| Crystal | Space group | Functional | Incompressibility [GPa] |
|---|---|---|---|
| Cu2HgSiSe3S | Cm, no. 8 | r²SCAN+rVV10 | 73 |